According to PBEsol+D3(BJ), the (010) surface of Cs2AgCl7 (I4/mmm) (7.6 Å film) has an electron affinity (EA) of 5.88 eV.
At the r2SCAN level, a (010)-oriented Cd<sub>2</sub>HgO<sub>3</sub> surface (Imm2, no. 44) (d<sub>slab</sub> = 16.2 Å) shows a ⟨d<sub>NN</sub>⟩ of 2.172 angstrom, a film thickness measured between the outermost atomic centers of 14.66 angstrom and a shortest nearest-neighbor distance of 2.081 angstrom.
According to PET-OMat-S (machine-learned potential), Ga incorporated on the Cd sublattice (Ga<sub>Cd</sub>) (3-fold site) in Cd<sub>3</sub>Sb<sub>3</sub>Tl<sub>2</sub> (P-1, no. 2) (1 of 12 replaced) has an energy of substitution of 0.19 eV.
At the PBEsol level, Al incorporated on the Zn sublattice (Al<sub>Zn</sub>) (site 5 of 5) in ordered Cd<sub>0.375</sub>Zn<sub>0.625</sub>O (P3m1, no. 156) (1 of 15 replaced) shows an energy of substitution of -3.45 eV.